the gas-phase dissociation CoI3⁻ → CoI2 + I⁻ | ωB97M-V//ωB97X-D3(BJ) (remark: not checked against measurements; unsure, as CCSD(T) disagrees) | dissociation energy at 0 K: 2.25 eV
dissociation of OsO3F⁻ into OsO3⁻ and F in the gas phase | ωB97M-V//ωB97X-D3(BJ) (remark: not checked against measurements) | dissociation energy at 0 K: 3.32 eV
formation of the Br⁺ fragment ion from gaseous OsBr4⁺ by neutral loss of OsBr3 | ωB97M-V//ωB97X-D3(BJ) (remark: not checked against measurements) | dissociation energy at 0 K: 5.19 eV
dissociation of MoOBr3⁻ into MoOBr2 and Br⁻ in the gas phase | ωB97M-V//ωB97X-D3(BJ) (remark: not checked against measurements) | dissociation energy at 0 K: 2.69 eV